At the DFT-r2SCAN level, the Al_Ru–S_Ru defect pair in ruthenium in P6$_{3}$/mmc (cell with 96 lattice sites, actual separation 3.73 Å, nominal site separation 4.27 Å, 3 mutual host neighbours) shows a relaxation volume change ΔV$_{rel}$ on pairing of 0.9 Å³, a maximum host-atom displacement of 0.06 Å, a partial charge on aluminum from Bader analysis of 2.00 e, a closest Al-Ru contact of 2.66 Å, an Al off-site displacement of 0.02 Å and a partial charge on sulfur from Bader analysis of -0.50 e. According to DFT-HSE06, interstitial H near the interface of SiO2 on the polar faces of Al0.25Ga0.75N (3.4 Å into the Al0.25Ga0.75N from interface 1, the metal face, (0001), of Al0.25Ga0.75N against SiO2, bonded to 1 N at charge +1, bonded to 2 Al + 1 Ga at charge -1) (remark: one site in one model; its depth differs with its charge) has a total spin moment in charge state -1 of 0.00 μ_B, a distance from the H atom to its nearest bonded neighbor, Al, in the -1 charge state of 1.773 Å and an IAO atomic charge of H for the defect in charge state -1 of -0.28 e. At the PBEsol ΔSCF on r2SCAN+rVV10 geometries level, a Ti atom (in Cl3Ti; bonded to 3 Cl, and to As of the surface) of the adsorbed product of the step TiCl4 → TiCl3* + Cl* on bare InAs(110) (coverage 0.64 per nm²) (remark: its lab check passed, but had no case like this; its calibration, in a metal, may not carry over; the product may have lower forms; less sure, as electrons probably drifted into a level that the hole pulls down; less sure for a transition metal in a compound) shows a binding energy E$_{b}$ of the titanium 2p3/2 level with respect to the vacuum level of the surface without adsorbates (calibrated to one measured line) of 460.75 eV. According to TASK on r2SCAN geometries, ZnO (hexagonal, P63mc) with 2.78% V occupancy on the Zn site (1.2×10²¹ cm⁻³) (periodic dopants in charge state q = 0, undoped lattice parameters from r2SCAN, w/o SOC) (remark: not checked against measurements) has a supercell magnetic moment per dopant atom of 2.09 μ_B, a V local moment of 1.99 μ_B and a magnetic moment on the neighbours of V of -0.11 μ_B. According to PBEsol on HSE06 geometries, a N–Mn defect pair (N$_\text{i}$–Mn$_\text{Ga}$) in hexagonal gallium nitride (charge state -1, S = 2, approximately Cs symmetry) has a net unpaired spin on all gallium atoms combined of 0.14 electrons, a net unpaired spin on all manganese atoms combined of 3.61 electrons and a net unpaired spin on all nitrogen atoms combined of 0.26 electrons. According to HSE06 on r2SCAN geometries, a metal with a share of the trapped electrons at an O vacancy (charge 0) in amorphous multicomponent oxide with In, Ga and Zn cations in a mole ratio of 2:1:3 (remark: such values missed their lab check, which had only other elements; a learned potential made the glass; some sites may ionize in a larger cell; some sites include a lasting rearrangement of the glass) has an average magnitude of C_Q = e²qQ/h for ¹¹⁵In over 24 sites where the species is In of 256 MHz, a min. absolute ¹¹⁵In QCC (C_Q, 24 In sites) of 82 MHz, a highest absolute value of C_Q(¹¹⁵In) across 24 sites occupied by indium of 472 MHz, a site-to-site variation in the absolute ¹¹⁵In quadrupole coupling constant C_Q (1σ, 24 indium sites) of 98 MHz, a mean magnitude of the ¹¹⁵In quadrupolar coupling constant C_Q over the 4 sites coordinated by 3 O of 336 MHz and a mean magnitude of the ¹¹⁵In quadrupolar coupling constant C_Q over the 15 sites coordinated by 4 O of 241 MHz. According to r2SCAN+rVV10, layered hexagonal phase of AlN containing calcium at 16.7% and silicon at 16.7% of the cation sites, constrained to stay flat (Al$_{32}$Ca$_{8}$Si$_{8}$N$_{48}$ SQS supercell, one configuration, coherent with wurtzite (0001) at +1% biaxial strain) has an effective coordination number of N of 3.1 and an average first-shell bond length of N of 1.836 Å. According to DD-RSH-CAM, Si on the Al site in ordered In$_{0.5}$Al$_{0.5}$P in P$\bar{4}$m2 has a Si–P nearest-neighbour bond length for charge 0 of 2.31 Å and a displacement of Si from the lattice site in charge state 0 of 0.08 Å. According to HSE06 on r2SCAN geometries, an O atom (neighbours Ga at 1.86 Å (which has 4 O), Ga at 1.87 Å (3 O), Zn at 1.96 Å (5 O); 3.31 Å from the defect) at an O vacancy holding one H (charge 0; as H on metal; the missing O was bonded to 1 In, 1 Ga and 1 Zn; nearest metals Ga at 2.1 Å, Zn at 2.2 Å, In at 2.2 Å, Zn at 3.3 Å and Zn at 3.5 Å) in amorphous multicomponent oxide with In, Ga and Zn cations in a mole ratio of 1:3:6 (remark: not checked against measurements; a learned potential made the glass; it may ionize in a larger cell; this form is never the stable one in HSE06) has a ¹⁷O isotropic hyperfine coupling constant of -84.0 MHz, a ¹⁷O hyperfine tensor eigenvalue closest to zero of -75.0 MHz, an intermediate-magnitude principal value of the ¹⁷O hyperfine tensor of -76.0 MHz and a principal ¹⁷O hyperfine coupling constant of largest magnitude of -101 MHz. According to HISS, substitutional Si on the C site near the Al$_{2}$O$_{3}$/4H-SiC(0001) interface (0.5 Å into the 4H-SiC from interface 2, the C face, (000-1), of 4H-SiC against Al2O3, at a site bonded to 1 O + 3 Si, Fermi level at the VBM of 4H-SiC, against Si and graphite) (remark: one site in one model; not converged with the cell's size; not checked against measurements) has a defect formation energy E$_{f}$ for q = +1 of 0.24 eV. At the DFT-HSE06 level, N on O's site next to N on O's site in monoclinic HfO2 in P21/c (on the O site with 3 Hf neighbours at a mean 2.08 Å and the O site with 3 Hf neighbours at a mean 2.08 Å, net spin 1 μB at charge +1 and 0 μB at charge 0) (remark: it has rearranged away from the named sites; one charge is never the lowest (negative U); such values missed their lab check) shows a luminescence band width at 0 K for capture of an electron by the defect with charge +1 of 0.43 eV. At the DFT-r2SCAN level, an O atom (bonded to 3 Ga and 1 Zn; to 3 Ga without the defect; 3.50 Å from the defect) at an O vacancy holding one H (charge +1; as H on metal; the missing O was bonded to 3 Ga; nearest metals Ga at 1.6 Å, Ga at 2.0 Å, Ga at 3.0 Å, Ga at 3.1 Å and Zn at 3.3 Å) in amorphous GaZnO_x (Ga/Zn = 5/1) (remark: not checked against measurements; a learned potential made the glass; includes a lasting rearrangement of the glass; without the cell's charged background, about 0.2 eV higher per unit of positive charge; with the core hole its sign may differ) shows a ΔE$_{B}$(O 1s, initial state) with respect to the pristine-film O average of 0.46 eV and an initial-state O 1s core-level shift (CLS) from the same atom's binding energy in the pristine structure of 0.23 eV.